According to r2SCAN, the (112) surface of Ni2PdP [Cmcm] (no spin) has an electron work function of 4.93 eV.
At the r2SCAN+rVV10 level, Cs6InAs3 [P21/m, monoclinic] shows a compression modulus of 18 GPa.
At the r2SCAN level, NiPtGe2 [P21/m, monoclinic] shows a formation energy per atom of -0.38 eV per atom.
According to diffusion Monte Carlo on cohesion (with LDA's fixed nodes, against r2SCAN), Ca3AsN [Pm-3m, cubic] has a diffusion Monte Carlo correction to the cohesive energy of -0.26 eV per atom.
At the r2SCAN+U level, HfV3O9 [Ama2] shows a shear modulus μ of 12 GPa and an elastic modulus (E) of 31 GPa.
According to the RPA on formation and cohesion (on r2SCAN's orbitals), BaSbO2I [Cmcm] has a RPA cohesive energy of 4.22 eV per atom and a RPA-calculated E_form of -2.10 eV per atom.
According to r2SCAN, the (01-12) surface of ZrTa2C3 [P-3m1] has an electron work function of 3.36 eV.
According to r2SCAN, the (12-32) surface plane of TiMnFe4 [P-3m1, trigonal] has a surface energy per unit area of 2.33 J/m^2.
At the r2SCAN+DMFT at 600 K level, SrIr2O6 [P-31m, trigonal] shows a magnetic-ion contribution to the states at the poorer edge of the DMFT gap (0 if there is no gap or a wide band sets it) of 0.00 %.
According to r2SCAN, TiPdAu2 [Pmmn, orthorhombic] has a shear modulus μ of 60 GPa and an elastic modulus (E) of 162 GPa.
According to r2SCAN+rVV10, the (010) surface of Sr2P4O12·6H2O [P-1] has a surface energy per unit area of 0.38 J/m^2.
At the HSE06 level, Ca3AsBr3 [Pm-3m] shows a theoretical lowest direct bandgap of 2.53 eV and a theoretical electronic band gap Eg with SOC included of 2.45 eV.
According to r2SCAN, PrTiGe [P4/nmm, tetragonal] (remark: 4f moments left out; the magnetic order is undecided) has a maximum atomic magnetic moment μ_max of 0.86 μB, a μ_0M_s of 0.00 T, an absolute spin polarisation at the Fermi level of 0.00 % and an energy by which FM order is favored over the best competing order of -3 meV per magnetic atom.
According to r2SCAN, xenotime-type scandium orthoarsenate has a mass density of 4.41 g/cc, an E_compound − E_competing phases of -117 meV per atom and a cohesive energy of the solid of 5.51 eV per atom.
At the diffusion Monte Carlo on cohesion (with LDA's fixed nodes, against r2SCAN) level, alpha-strontium metasilicate [C2/c, monoclinic] shows a diffusion Monte Carlo correction to the cohesive energy of -0.01 eV per atom.
According to r2SCAN, Hf2Al3 [Fdd2, orthorhombic] has a mass density of 8.12 g/cc, an E_compound − E_competing phases of 20 meV per atom, a cohesive energy of the solid of 5.22 eV per atom and a total density of states (TDOS) at EF of 0.45 per eV per atom. Measurements on it find a density of 8.036 g/cm³ (X-ray).
According to r2SCAN, the (11-20) surface plane of TmPt2B [P6222, hexagonal] has a surface energy per unit area of 1.80 J/m^2.
At the PBEsol+DMFT at 600 K with U = 6.6 eV and a fixed double counting level, Fe6Zn [R-3m] (u: 6.6, double counting: fixed, bands: pbesol, kelvin: 600) shows a magnetic-ion contribution to the states at the poorer edge of the DMFT gap (0 if there is no gap or a wide band sets it) of 0.00 %.
At the r2SCAN level, the (010) surface plane of VWO4 [Pbcn, orthorhombic] shows an electron work function of 3.00 eV.
At the PBEsol level, the (10-10) surface plane of Hf5Ge3 [P63/mcm, hexagonal] shows an electron work function of 4.44 eV.
At the r2SCAN level, Zr5Au3 [P4/mmm, tetragonal] (remark: the magnetic order is undecided) shows a total magnetic moment per atom of 0.00 μB per atom.
At the r2SCAN+rVV10 level, defect chalcopyrite magnesium gallium selenide shows a formation energy per atom of -0.93 eV per atom.
According to r2SCAN, MgFe(CO3)2 [R-3, rhombohedral] (remark: the magnetic order is undecided) has a total magnetic moment per atom of 0.40 μB per atom.
At the HSE06 level, Ba2InNbO6 [Fm-3m] shows a theoretical lowest direct bandgap of 5.21 eV.